First-principles data

| compound | space group | theory | bulk modulus B_0 [GPa] |
|---|---|---|---|
| RbCa2Cl5 | Immm | GGA-PBEsol | 28 |
| CsRbO | R3m | GGA-PBEsol | 6 |
| Ti4NiAg | P4/mmm | MACE-MPA-0 (machine-learned potential) | 135 |
| perovskite CsCaH3 | Pm-3m | vdW-DF | 22 |